Calculated properties

formula; space group; theory; superconducting temperature by anisotropic Eliashberg theory in r2SCAN [K]; measured
intermetallic SrPtAl; No. 129; anisotropic Eliashberg theory in r²SCAN; 0.3; -
intermetallic Li3Pd2; No. 166; anisotropic Eliashberg theory in r²SCAN; 0.0; -
intermetallic Lu3Th; No. 221; anisotropic Eliashberg theory in r²SCAN; 1.7; -
intermetallic BaLa3Bi4; No. 221; anisotropic Eliashberg theory in r²SCAN; 0.0; -
Li2PdSi2; I41/amd; anisotropic Eliashberg theory in r²SCAN; 1.0; -
YScS2 (yttrium scandium sulfide); No. 166; anisotropic Eliashberg theory in r²SCAN; 6.7; -
intermetallic Ba2Pd; No. 166; anisotropic Eliashberg theory in r²SCAN; 0.0; -
B2 TiOs; No. 221; anisotropic Eliashberg theory in r²SCAN; 0.0; superconducting temperature = 0.46 K (B2)
intermetallic YNb4TcRu4; No. 83; anisotropic Eliashberg theory in r²SCAN; 5.8; -
intermetallic CaLaBi; No. 139; anisotropic Eliashberg theory in r²SCAN; 0.0; -
Tc2BeSi2 (technetium beryllium silicide); No. 139; anisotropic Eliashberg theory in r²SCAN; 20.8; -
intermetallic BaLa7Bi8; No. 225; anisotropic Eliashberg theory in r²SCAN; 0.0; -
intermetallic Zr2Nb2MoAl; No. 40; anisotropic Eliashberg theory in r²SCAN; 11.1; -
intermetallic RhPb2; No. 140; anisotropic Eliashberg theory in r²SCAN; 1.3; superconducting temperature = 2.66 K (C16)
Zr2Cu; I4/mcm; anisotropic Eliashberg theory in r²SCAN; 13.3; Zr2Cu (I4/mmm): superconducting temperature = 1 K
Pb4AsSe3; No. 166; anisotropic Eliashberg theory in r²SCAN; 5.2; -